First-principles data

CaLaZn (space group I4mm), neutral La-on-Ca antisite, 27-atom cell | r²SCAN | DOS within ~0.4 eV of E_F 0.921 states/eV per atom
MgScSe2 (space group P-3m1), N substituting for Se (next to 3 Mg and 3 Sc), 1 in 18 | r2SCAN+D3(BJ)-ATM+SOC | DOS within ~0.4 eV of E_F 0.313 states/eV per atom